B3LYP-D4/C-PCM gives the second transition state in the aqueous cleavage of the Si-Si bond of SiH(OH)-SiH2 in the ring SiH(OH)(SiH2)5 (a cluster model of amorphous silicon) by OH⁻ (3 further explicit waters, etchant at 1 mol/L, associative path; at this point: Si-Si breaks) a Si-Si distance (bond to the leaving group) of 3.068 Å and a magnitude of the imaginary frequency of 50 cm-1.
B3LYP-D4/C-PCM predicts that the second transition state in the aqueous cleavage of the Si-Si bond of Si(OH)3-SiH(SiH3)2 (a cluster model of silicon) by HF (3 further explicit waters, etchant at 1 mol/L, associative path; at this point: Si-Si breaks) has a Si-Si distance (bond to the leaving group) of 3.106 Å and a magnitude of the imaginary frequency of 105 cm-1.
B3LYP-D4/C-PCM predicts that the fourth transition state in the aqueous oxidation of the Si-Si bond of SiF3-SiH2SiH3 (a cluster model of silicon) by HO2⁻ (3 further explicit waters, etchant at 1 mol/L, multistep oxidation; at this point: 2 Si-O bonds form, Si-Si breaks, O-O breaks and H transfer) has a Si-Si distance (bond to the leaving group) of 2.462 Å and a magnitude of the imaginary frequency of 399 cm-1.
B3LYP-D4/C-PCM predicts that the first intermediate in the aqueous cleavage of the Si-Si bond of SiH(SiH3)2-SiH3 (a cluster model of silicon) by HF2⁻ (6 further explicit waters, etchant at 1 mol/L, associative path; at this point: adduct) has a Si-Si distance (bond to the leaving group) of 2.491 Å, a Si-F distance (new bond) of 1.874 Å and an angle between the new bond and the bond to the leaving group of 175 degrees.
B3LYP-D4/C-PCM predicts that the second intermediate in the aqueous cleavage of the Si-Si bond of Si(OH)3-SiF3 (a cluster model of silicon) by HF (3 further explicit waters, etchant at 1 mol/L, associative path; at this point: with the bond broken and a new group on the center) has a Si-Si distance (bond to the leaving group) of 4.079 Å, a Si-F distance (new bond) of 1.604 Å and an angle between the new bond and the bond to the leaving group of 156 degrees.
B3LYP-D4/C-PCM gives the second transition state in the aqueous oxidation of the Si-Si bond of Si(OH)3-SiH2BH3⁻ (a cluster model of boron-doped silicon) by peracetic acid (3 further explicit waters, etchant at 1 mol/L, multistep oxidation; at this point: H transfer) a Si-Si distance (bond to the leaving group) of 2.358 Å and a magnitude of the imaginary frequency of 488 cm-1.